Computed values

1. ClV⁺ in 3C-SiC with side Sn and back Sn at (−2, +2, −2)% strain: r2SCAN hyperfine tensor anisotropic HFCC b of ¹³C at C1 18.8 MHz